Simulation summary

| Formula | Symmetry | Method | Result |
|---|---|---|---|
| InGeO3 | C2/c | r²SCAN | elastic stiffness C46 -9.7 GPa |
| Hf2Zr3Ni2 | C2/m, no. 12 | r²SCAN | elastic stiffness C44 30.2 GPa; elastic stiffness C55 33.4 GPa; elastic stiffness C66 53.9 GPa; elastic stiffness C15 -1.8 GPa; elastic stiffness C25 -8.8 GPa; elastic stiffness C35 -4.6 GPa |
| TaNb2Mo3 | P4/mmm, no. 123 | r²SCAN | elastic stiffness C11 395 GPa; elastic stiffness C12 150 GPa; elastic stiffness C13 150 GPa; elastic stiffness C33 394 GPa; elastic stiffness C44 57.0 GPa; elastic stiffness C66 57.4 GPa |
| Zn7Ga4Al | P-3m1 | r²SCAN | elastic stiffness C11 97.8 GPa; elastic stiffness C12 49.3 GPa; elastic stiffness C13 85.5 GPa; elastic stiffness C33 90.3 GPa; elastic stiffness C44 43.8 GPa; elastic stiffness C14 -18.0 GPa |
| SrBiO2F | P21/m, no. 11 | r²SCAN | elastic stiffness C11 55.2 GPa; elastic stiffness C12 37.7 GPa; elastic stiffness C13 26.6 GPa; elastic stiffness C22 106 GPa; elastic stiffness C23 38.1 GPa; elastic stiffness C33 81.3 GPa |
| Ta4NbIn | C2/m, no. 12 | r²SCAN | elastic stiffness C44 94.6 GPa; elastic stiffness C55 65.5 GPa; elastic stiffness C66 96.8 GPa; elastic stiffness C15 -8.6 GPa; elastic stiffness C25 -0.1 GPa; elastic stiffness C35 5.4 GPa |
| La3Ni4Al2 | C2/m, no. 12 | r²SCAN | elastic stiffness C11 101 GPa; elastic stiffness C12 63.3 GPa; elastic stiffness C13 68.0 GPa; elastic stiffness C22 132 GPa; elastic stiffness C23 62.2 GPa; elastic stiffness C33 110 GPa |
| Ba2CuMoO6 | C2/m, no. 12 | r²SCAN | elastic stiffness C11 173 GPa; elastic stiffness C12 71.4 GPa; elastic stiffness C13 60.5 GPa; elastic stiffness C22 214 GPa; elastic stiffness C23 70.1 GPa; elastic stiffness C33 198 GPa |